Computed values

According to DFT-HSE06, Mo_{Ga} in beta-gallium oxide (charge 0, spin 3/2, on the Ga site with 6 O at a mean 2.00 Å, about Cs symmetry, nucleus: Ga with 4 O at 1.83 to 1.86 Å, 3.33 Å from the atom with the most spin) (remark: the isotropic part lacks core polarization) has an isotropic hyperfine parameter a(⁶⁹Ga) of 15.2 MHz and an axial hyperfine coupling constant b of ⁶⁹Ga (with A∥ = a + 2b) of 0.77 MHz.
At the r2SCAN ΔSCF on r2SCAN+rVV10 geometries level, a C atom (in C8H21N2Si; bonded to 2 H, N and C; C-N 1.49 Å, C-C 1.51 Å) of reacted SiH2(NEt2)2 (split into C8H21N2Si (on W) and H (on W)) on bare W(110) (coverage 0.67 per nm²) (remark: its lab check passed, but had no case like this; other products may be lower) shows a C 1s core-level binding energy (CLBE, Fermi-level reference, aligned to one measured peak) of 285.91 eV.
At the r2SCAN on HSE06 geometries level, the (Zr_{Y}–Zr_{Y}) defect complex in cubic yttrium oxide (charge -1, spin 1/2, on the Y site with 6 O at a mean 2.28 Å and the Y site with 6 O at a mean 2.28 Å, about C1 symmetry, nucleus: Zr with 6 O at 2.10 to 2.81 Å, part of the defect, 3.49 Å from the atom with the most spin) (remark: hardly checked against measurements for such a metal; the orbital term is left out, and may be large; the isotropic part lacks core polarization; in a test radical the isotropic part was over 25% off the all-electron value) shows a ⁹¹Zr anisotropic hyperfine coupling constant b (A∥ = a + 2b) of 0.40 MHz.
At the DFT-r2SCAN level, the (P_{Si}–H_{i}) defect complex in tetragonal ZrSiO4 (zirconium silicate) (space group I41/amd) (charge -2, C1 symmetry, local vibrational mode: the highest of 2, mainly a stretch of P-H) (remark: the structure may be metastable in r2SCAN) shows a Δω_harm (H→D at the defect) of -720.0 cm-1 and a harmonic isotopic frequency ratio ω_H/ωD (D substituted for the H atom of the defect) of 1.393.